| Formula | System | Theory | Remark | Vertical transition level relative to the a-InGaZn₄O₇ valence band maximum, q = -1 → -2 [eV] | E_relax after vertical transition (-1 → -2) [eV] | ΔQ between the relaxed geometries of charge states -1 and -2 [amu^½ Å] |
|---|---|---|---|---|---|---|
| Mg_Hf defect near the interface between amorphous HfO₂ and the amorphous InGaZn₄O₇ beneath it | within a-HfO₂, 0.7 Å beyond interface 1, first shell of 5 O | HSE06 | one site in one model; a metastable level; not converged with the cell's size; this method missed its lab check; includes rebonding | 3.28 | 1.76 | 16.8 |